Computed values

Within rev-vdW-DF2//r2SCAN+rVV10, the etch step (*Si)2(*SiI)SiI + H2O(g) + H2O(g) → (*Si)2(*SiI)Si(OH) + HI(g) + H2O(g) (H2O replacing I, with a second H2O as the proton's relay) on Si(100)-(2×1), with one I on each dimer atom (1.18 nm² cell) (remark: r2SCAN+rVV10 missed its lab check on barriers; a higher saddle may lie on the way; includes the strain of a crowded layer) is found to have an activation energy E_a with respect to the adsorbed reactant state of 1.01 eV and a TS energy relative to isolated reactants of 0.45 eV.